| Crystal | Symmetry | Case | Functional | Remark | Result |
|---|---|---|---|---|---|
| Ta₃VO₁₀ | Amm2, no. 38 | +1.6% biaxial strain in the (001) plane | r2SCAN meta-GGA | - | computed Eg (direct) 2.308 eV |
| NbTi₃Si₃Ge | Pm, no. 6 | - | r2SCAN meta-GGA | doubtful: it includes the strain energy of another functional's geometry | heat of formation -0.46 eV atom⁻¹ |